Simulation summary

We ran PET-OMAD-S (machine-learned potential) on ZrSi5C6 [R3] and found that its wavenumber of the lowest-lying optical phonon at the Brillouin zone centre (negative if imaginary) is 146.9 cm^-1.
When Hf4AuC2As [P-6m2] is calculated with PBEsol, the wavenumber of the lowest-lying optical phonon at the Brillouin zone centre (negative if imaginary) is 56.77 cm^-1, the phonon contribution to the basal-plane electrical resistivity at 300 K is 23.21 μΩ cm, the e-ph resistivity at 300 K (I ∥ c) is 184.1 μΩ cm, the electron-phonon coupling parameter is 0.407 and the mean free path of electrons at 300 K is 5.609 nm.
We ran PET-OMAD-S (machine-learned potential) on InGaPAs [P3m1] and found that its wavenumber of the lowest-lying optical phonon at the Brillouin zone centre (negative if imaginary) is 32.33 cm^-1.
We ran r2SCAN on K2TeO4 [I4/mmm] and found that its wavenumber of the lowest-lying optical phonon at the Brillouin zone centre (negative if imaginary) is 136.9 cm^-1, its ε∞ (isotropic average) is 3.265, its orientationally averaged refractive index in the long-wavelength limit is 1.807 and its Δn (ne − no) is -0.130.